First-principles data

HSE12 gives the (111) surface of L12 ZrPt3 [Pm-3m] (4.6 Å film) (remark: doubtful: it includes the strain energy of another functional's geometry) a surface energy of 1.96 J/m2. PBEsol predicts that the (110) surface of MgCN2 [I-42d] (6.3 Å film) has a surface energy of 0.33 J/m2. r²SCAN gives the (100) surface of RbCuFCl2 [I4/mcm] (14.6 Å slab) a surface energy of 0.24 J/m2. r²SCAN gives the (100) surface of In5PAs2Sb2 [Imm2] (8.8 Å slab) a surface energy of 0.50 J/m2. PBEsol predicts that the (0001) surface of Ta2W5 [R-3m] (12.9 Å film) has a surface energy of 3.76 J/m2. HSE06 gives the (010) surface of Ag2Zn2TeO6 [C2/m] (9.2 Å slab) a surface energy of 0.53 J/m2. HSE06 gives the (11-20) surface of Sc4GaGeC2 [P-6m2] (8.2 Å film) (remark: doubtful: it includes the strain energy of another functional's geometry) a surface energy of 1.51 J/m2. r²SCAN gives the (10-10) surface of Y3PtAl3Si2 [P-62m] (11.8 Å slab) a surface energy of 1.19 J/m2. r²SCAN gives the (11-20) surface of Sc4Pt2AuAg [R-3m] (4.7 Å slab) a surface energy of 1.19 J/m2. PBEsol gives the (110) surface of bcc Fe [Im-3m] (7.9 Å film) a surface energy of 2.91 J/m2. Experiment gives Fe (Im-3m) a mean surface energy of 1.95 J/m². HISS+SOC gives the (001) surface of Ca2LaSbO6 [P21/c] (8.2 Å film) (remark: doubtful: it includes the strain energy of another functional's geometry) a surface energy of 1.24 J/m2. PET-MAD-S 1.6 (machine-learned potential) predicts that the (001) surface of Ti3VC3 [Cmcm] (10.8 Å slab) has a surface energy of 1.92 J/m2.